First-principles data

- freestanding ZrO<sub>2</sub> membrane with (001) faces and 6 cation layers, derived from the monoclinic P21/c polymorph, 2×1 cell, bare, doped with 2 Lu for Zr and 1 O vacancy per 54 Å² cell, dopants in the middle layers: r2SCAN+rVV10 (remark: not checked against measurements; the doped film is only metastable) average effective coordination number of Lu 6.4, average length of the bonds formed by lutetium 2.220 Å, average Bader charge on the lutetium atoms 2.12 e, nearest-neighbor Lu–Lu distance 4.89 Å, nearest oxygen vacancy–lutetium distance 2.15 Å, mean bond-vector change far from the dopant atoms 0.14 Å